Calculated properties

Calculations on a Zn atom (bonded to 4 O at 1.88 to 2.04 Å) in amorphous In-Ga-Zn oxide (In:Ga:Zn = 4:1:1) (defect-free, quenched sample 7) with LAK on r2SCAN geometries (remark: such values missed their lab check; a learned potential made the glass) yield a quadrupole coupling C_Q of ⁶⁷Zn of 26.7 MHz.

Calculations on the band of the symmetric Hf-F stretch of F bonded to two Hf (one mode per cell) on amorphous HfO2 with 6.7 × 10¹⁴ F atoms/cm² (simulation cell of 1.2 nm²) with rev-vdW-DF2 (remark: not checked against measurements; one small patch, and a learned potential made the glass) yield an infrared intensity (per cell, field normal to the surface) of 6.5 km/mol.